- NbPdSi (Pnma, no. 62), +1% uniaxial strain along [100]: PBEsol+DMFT calculated energy band gap 0.00 eV
- Co2WSi3 (P-4m2, no. 115), +1.6% biaxial strain in the (001) plane, other dimensions held: hybrid DFT (HSE06) calculated Eg^dir 0.977 eV, elastic strain energy 10.15 meV atom⁻¹, average in-plane stress (σxx + σyy)/2 (tensile > 0) 7.664 GPa
- HfTa (Pm-3m, no. 221), -2.25% biaxial strain in the (001) plane, other dimensions held: PET-OMAD-S (machine-learned potential) min. optical phonon freq. at Γ (imag. as negative) 153.5 1/cm
- Pb4SSe2Te (R3m), R3m order with 30% unlike pairs: hybrid DFT (HSE06) ΔE relative to the R3m ordered structure (20% unlike pairs) 0.047 meV atom⁻¹
- Pb2MgZnSe4 (Pmmm, no. 47): vdW-DF2 volume per atom 28.5 Å³/atom
- C6H4Br2O2Se (Pc, no. 7): r²SCAN+D3(BJ) (remark: doubtful) hole effective mass (harmonic mean over directions) 5.093 m₀
- BaIn6Si2 (P4/mmm, no. 123): HSE03+SOC D(E) averaged from about 0.2 eV below to about 0.2 eV above EF 0.453 states/eV per atom
- In7P5As2 (I-4m2, no. 119), +1.5% biaxial strain in the (100) plane: DFT (r2SCAN) unit-cell edge length c 42.32 Å, ρ 4.862 g/cm3, average nearest-neighbor distance 2.586 Å, shortest P nearest-neighbour distance 2.574 Å, distance from P to its farthest first-shell neighbor 2.594 Å, out-of-plane strain ε⊥ for the (100) orientation -0.951 %
- Y2Hf2Rh3 (R-3m): MACE-MPA-0 (machine-learned potential) formation enthalpy -0.76 eV/atom
- HfTi3Si4 (Pmmm), -3% uniaxial strain along [100]: rSCAN D(E) averaged from about 0.2 eV below to about 0.2 eV above EF 0.556 states/eV per atom
- KCrF6 (R-3, no. 148), spins up-up-down: hybrid DFT (HSE06) (remark: doubtful) calculated energy band gap 2.90 eV
- cubic silver molybdate: DFT-PBEsol formation enthalpy -1.14 eV/atom [experiment: formation enthalpy -840.6 kJ/mol (298.15 K)]
- Hg3Zn3Se5Te (P3m1, no. 156): DFT-PBEsol volume per atom 26.6 Å³/atom
- Fe2GaC (P-6m2, no. 187): DFT-PBEsol net spin moment 0.00 Bohr magnetons per atom
- ZrCoCu4 (F-43m, no. 216): EAM (force field) volume per atom 12.8 Å³/atom
- Mg2RhCuO6 (R3, no. 146): DFT (r2SCAN) (remark: doubtful) formation enthalpy -1.57 eV/atom